Computed values

Sc on Cu's site at the top of the slip by 1/6[11-2] on (111) in Cu (space group Fm-3m) was studied in PBEsol on r2SCAN geometries (remark: not checked against measurements), where its ΔE<sub>seg</sub> (site adjacent to the fault plane, nearest position, negative = segregation favored) equals -0.121 eV. Within PBEsol on r2SCAN geometries, Si substituting for In at the I1 intrinsic stacking fault on (0001) in InN (space group P6<sub>3</sub>mc, hexagonal) (charge +1) (remark: not checked against measurements) is found to have a dopant segregation energy at the site closest to the fault plane, taken from the side of the polar fault with the lower dopant energy, negative values meaning segregation is favored of 0.026 eV and a minimum segregation energy over sites near the planar fault, for the side of the polar fault on which the defect has the lower energy, negative if bound to the fault of 0.006 eV. Within HSE06 on r2SCAN geometries (VASP), Bi_P at the (111) intrinsic stacking fault in InP (space group F-43m, cubic) (charge 0) (remark: not checked against measurements) is found to have a ΔE<sub>seg</sub> (site adjacent to the fault plane, nearest position, negative = segregation favored) of -0.004 eV and a segregation energy at the lowest-energy site near the fault (negative = bound) of -0.006 eV. Within PBEsol on r2SCAN geometries, Y on Ru's site at the coherent twin boundary on (10-11) in Ru (space group P63/mmc) (remark: not checked against measurements) is found to have a segregation energy E<sub>seg</sub> at the fault-plane site with the smaller atomic volume, negative if segregation is favourable of 0.311 eV and a segregation energy at the lowest-energy site near the fault (negative = bound) of -0.754 eV. one P atom filling a single Al vacancy in the top atomic layer of the Al-terminated (100) facet of NiAl was studied in BEEF-vdW on rescaled rev-vdW-DF2 geometries (remark: the same calculation in rev-vdW-DF2 missed its lab check on pure metals; metastable, as the impurity lies lower away from the site; reference state: run without spin, though it may be magnetic), where its impurity segregation energy, E(this site) − E(same site type 5.7 Å deep) equals -1.31 eV. Sulfur on an arsenic site at an antiphase domain boundary lying on (110) in InAs (space group F-43m, cubic) (after sliding sideways from the ideal structure, charge +1) was studied in r2SCAN (remark: not checked against measurements; the reference site may not be converged), where its ΔE<sub>seg</sub> (site adjacent to the fault plane, nearest position, negative = segregation favored) equals 0.516 eV and its segregation energy at the lowest-energy site near the fault (negative = bound) equals -0.073 eV. Within r2SCAN, Te solute atom at an Ge lattice site, coherent TB on (111), in Ge (space group Fd-3m, cubic) (charge 0) (remark: not checked against measurements; the reference site may not be converged; the charge may not stay on the guest; a lower structure may be missing) is found to have a ΔE<sub>seg</sub> (site adjacent to the fault plane, nearest position, negative = segregation favored) of -0.122 eV, a segregation energy at the lowest-energy site near the fault (negative = bound) of -0.285 eV and a change in fault energy per 1% of sites, estimated for a dilute random solid solution of -6.7 mJ/m². N on Si's site at the stacking fault on (0001) in TaSi2 (space group P6222) (with a shift of 1/6[2-1-10]) was studied in r2SCAN (remark: not checked against measurements; the reference site may not be converged; a lower structure may be missing), where its ΔE<sub>seg</sub> (site adjacent to the fault plane, nearest position, negative = segregation favored) equals -0.063 eV, its segregation energy at the lowest-energy site near the fault (negative = bound) equals -0.802 eV and its change in fault energy per 1% of sites, estimated for a dilute random solid solution equals -11.0 mJ/m². Fe on Zn's site at the I2 stacking fault on (0001) in ZnO (space group P63mc) (charge +1) was studied in HSE06 on r2SCAN geometries (remark: not checked against measurements), where its dopant segregation energy at the site closest to the fault plane, taken from the side of the polar fault with the lower dopant energy, negative values meaning segregation is favored equals 0.109 eV and its minimum segregation energy over sites near the planar fault, for the side of the polar fault on which the defect has the lower energy, negative if bound to the fault equals -0.008 eV. Within rev-vdW-DF2, the Si-terminated IrSi(011) slab with W substituted at one Si site 2.7 Å below the surface (axes b < a < c) (remark: this method missed its lab check on pure metals; a whole plane shifted sideways, so it may depend on the slab's size; reference state: a whole plane shifted sideways, so it may depend on the slab's size) is found to have an impurity segregation energy, E(this site) − E(same site type 4.5 Å deep) of -0.18 eV. Within r2SCAN (VASP), arsenic occupying the carbon site at a fault with the (4,1) stacking sequence on the (0001) plane of SiC (space group P6<sub>3</sub>mc, hexagonal) (4H polytype, Zhdanov numbers counted towards the Si face, charge +1) (remark: not checked against measurements; uncertain by about 0.005 eV from the potential step across the fault) is found to have a segregation energy (on the site nearest the fault plane, negative if bound, from the bulk's hexagonal site, from the side of the polar fault on which the guest's energy is lower) of 0.109 eV and a segregation energy (on the lowest site near the fault, negative if bound, from the bulk's hexagonal site, from the side of the polar fault on which the guest's energy is lower) of 0.005 eV. Within PBEsol on r2SCAN geometries, Mo on Ag's site at the coherent twin boundary on (111) in Ag (space group Fm-3m) (remark: not checked against measurements; this method finds another magnetic state) is found to have a ΔE<sub>seg</sub> (site adjacent to the fault plane, nearest position, negative = segregation favored) of 0.053 eV and a segregation energy at the lowest-energy site near the fault (negative = bound) of 0.018 eV. Within RPBE on rescaled rev-vdW-DF2 geometries, B in place of one Co atom 2.1 Å below the Al/Co-terminated CoAl(110) surface (B relaxes off the site) (remark: the same calculation in rev-vdW-DF2 missed its lab check on pure metals; reference state: run without spin, though it may be magnetic) is found to have an impurity segregation energy, E(this site) − E(same site type 4.1 Å deep) of -1.09 eV. Ga_Re at the (0001) I2 stacking fault in Re (space group P6<sub>3</sub>/mmc, hexagonal) was studied in RPBE on r2SCAN geometries (remark: not checked against measurements; the reference site may not be converged), where its ΔE<sub>seg</sub> (site adjacent to the fault plane, nearest position, negative = segregation favored) equals 0.126 eV and its segregation energy at the lowest-energy site near the fault (negative = bound) equals -0.017 eV. Within BEEF-vdW on rescaled rev-vdW-DF2 geometries, the B_Co defect 0.1 Å beneath the Co/Si-terminated (100) surface of CoSi (remark: the same calculation in rev-vdW-DF2 missed its lab check on pure metals) is found to have an impurity segregation energy, E(this site) − E(same site type 4.3 Å deep) of -2.02 eV. Copper on the aluminum sublattice at an SISF on (111) in Al<sub>3</sub>Sc (space group Pm-3m, cubic) (with a shift of 1/3[-1-12]) was studied in RPBE on r2SCAN geometries (remark: not checked against measurements), where its ΔE<sub>seg</sub> (site adjacent to the fault plane, nearest position, negative = segregation favored) equals -0.122 eV.